First-principles data

La2EuB2N4 (space group Immm) was studied in DFT-r2SCAN, where its magnetisation equals 0.61 T and its spin polarisation at Fermi level equals 75 %.

Fe2Sb3Se (space group Pm) was studied in DFT-r2SCAN, where its magnetisation equals 0.007 T and its spin polarisation at Fermi level equals -35 %.

Within r2SCAN+U, KLi3Fe(C2O4)3 (space group C2/c, no. 15) is found to have a magnetisation of 0.17 T.

Within DFT-r2SCAN, Ni6Ga2N (space group P4/mmm) is found to have a magnetisation of 0.032 T and a spin polarisation at Fermi level of -15 %.

the silver protactinium fluoride Ag2PaF8 (space group Fmm2, no. 42) was studied in DFT-r2SCAN, where its magnetisation equals 0.070 T and its spin polarisation at Fermi level equals -100 %.

the manganese iron silicide MnFeSi2 (space group P4/mmm, no. 123) was studied in DFT-r2SCAN, where its magnetisation equals 0.18 T and its spin polarisation at Fermi level equals -65 %.

Ta6Cr5Fe (space group Immm) was studied in DFT-r2SCAN, where its magnetisation equals 0.20 T and its spin polarisation at Fermi level equals -59 %.

the Zr-Ti-Mo compound ZrTi6Mo2 (space group P-3m1, no. 164) was studied in DFT-r2SCAN, where its magnetisation equals 0.13 T and its spin polarisation at Fermi level equals 1 %.

Within r2SCAN+rVV10, the calcium europium telluride CaEu2Te3 (space group P-3m1, no. 164) is found to have a magnetisation of 0.81 T and a spin polarisation at Fermi level of 100 %.

Within DFT-r2SCAN, the La-Pt-Sn compound La6Pt4Sn (space group Cmcm, no. 63) is found to have a magnetisation of 0.020 T and a spin polarisation at Fermi level of 14 %.

Within DFT-r2SCAN, MnRh6SiAs3 (space group P-6m2, no. 187) is found to have a magnetisation of 0.34 T and a spin polarisation at Fermi level of -17 %.

the iron indium gallium fluoride FeInGaF6 (space group C2, no. 5) was studied in r2SCAN+U, where its magnetisation equals 0.32 T.